compound, symmetry, system, theory, remark, result
KTlO2, R-3m, self-trapped hole, r2SCAN, -, energy gain upon self-trapping 0.26 eV
NASICON-type RbSn2(PO4)3, -, hole self-trapping, r2SCAN, -, energy gain upon self-trapping 0.92 eV; energy level above the valence band maximum 2.46 eV; lattice deformation energy 1.54 eV
ZnPdF6, R-3, self-trapped hole, r2SCAN, -, energy gain upon self-trapping 0.36 eV; energy level above the valence band maximum 0.97 eV; lattice deformation energy 0.61 eV; hopping activation energy E_a 0.16 eV
ordered In0.5Ga0.5N, Pmc21, electron self-trapping, r2SCAN, no self-trapped carrier was found, energy gain upon self-trapping 0.00 eV
GaAlSb2, P-4m2, self-trapped hole, r2SCAN+rVV10, no self-trapped carrier was found, energy gain upon self-trapping 0.00 eV
K2Te3, Pnma, electron self-trapping, r2SCAN+rVV10, no self-trapped carrier was found, energy gain upon self-trapping 0.00 eV
Mg3(BO3)F3, P63/m, self-trapped electron, r2SCAN, -, energy gain upon self-trapping 1.31 eV; energy level below the conduction band minimum 4.18 eV; lattice deformation energy 2.87 eV; hopping activation energy E_a 1.15 eV
ordered Sr0.8Ca0.2O, I4/m, hole self-trapping, r2SCAN, -, energy gain upon self-trapping 0.42 eV; energy level above the valence band maximum 1.40 eV; lattice deformation energy 0.98 eV
Sr3MgPtO6, R-3c, hole self-trapping, r2SCAN, -, energy gain upon self-trapping 0.37 eV; energy level above the valence band maximum 1.07 eV; lattice deformation energy 0.70 eV
MgGeO3, Pbca, hole self-trapping, r2SCAN, -, energy gain upon self-trapping 0.96 eV; energy level above the valence band maximum 2.26 eV; lattice deformation energy 1.30 eV; hopping activation energy E_a 0.42 eV
AgAlTeSe, I212121, electron self-trapping, r2SCAN+rVV10, no self-trapped carrier was found, energy gain upon self-trapping 0.00 eV
Ca2VO4Cl, Pbcm, hole self-trapping, r2SCAN, -, energy gain upon self-trapping 0.81 eV; energy level above the valence band maximum 2.28 eV; lattice deformation energy 1.47 eV; hopping activation energy E_a 0.12 eV